DFT results

Crystal  Space group  Functional  Enthalpy of formation [eV per atom]
KSeO2H  P2_1/m  DFT (PBEsol)  -0.93
Sr2HfZrP4  P2/m  MACE-MPA-0 (machine-learned potential)  -1.22
Sr2Mg2Ag4Al3In  Cm  DFT (PBEsol)  -0.26
RbClF2  C2/m  DFT (r2SCAN)  -1.82